Calculated properties

compound, functional, total energy change from the initial state [eV]
"HfO₂ structure no. 344163 (polar orthorhombic, atoms inserted: 1 Al, atoms removed: 1 Hf and 2 O, defect charge: +1)", r²SCAN, -0.44
"Si: silicon with 4 C added, structure 9ecbe0", PBEsol, -5.67
"SiC: 4H-SiC with 3 C and 1 O added, and 2 Si removed, structure a258b6", r²SCAN, -1.87
"GaN: GaN with 1 In, 2 N and 1 Si added, and 2 Ga removed, in charge state +1, structure f5cd1e", PBEsol, -0.49